Calculated properties

Crystal; Space group; Case; Theory; Remark; Surface energy [J/m^2]
Zn5SeS4; I-4, tetragonal; (120) facet; r²SCAN; -; 0.52
LuAcO3; Pnma, orthorhombic; (001) facet; r²SCAN; -; 1.20
Ag2BeSnS4; I-4, tetragonal; (123) facet; r2SCAN+rVV10; may be polar; 0.68
Ca3NCl3; I4_132, cubic; (310) facet; r²SCAN; -; 0.38
V7Ge; Pm-3, cubic; (201) facet; r²SCAN; -; 2.78
AlGeO2; R-3m; (01-12) surface; r²SCAN; -; 0.95
ScTiSb; I4/mmm, tetragonal; (001) facet; r2SCAN+rVV10; -; 1.10
silicon tetrafluoride (SiF4); I-43m, cubic; (110) facet; r2SCAN+rVV10; -; 0.11